Formula  Case  Theory  Smallest separation between an Si atom of the molecule and an C atom of an inhibitor [Å]  z(Si, precursor) − z(top heavy atom, undisturbed layer) [Å]  Bader net charge of the adsorbate [e]
clean W(110) surface  SiH2I2 adsorbed on a full inhibitor layer of aniline (bound by aniline → C6H6N* + ½ H2; 2.7 per nm²), 1.48 nm² supercell  r²SCAN+rVV10  3.44  0.0  -0.02